Simulation summary

HSE gives Ba2SrAs2 (space group P-3m1) a wavenumber of the lowest-lying optical phonon at the Brillouin zone centre (negative if imaginary) of 71.72 cm^-1.
PET-MAD-S 1.6 (machine-learned potential) predicts that PNO (space group I2_12_12_1) (+2% (010) biaxial strain) has an atomic volume of 13 Å^3/atom.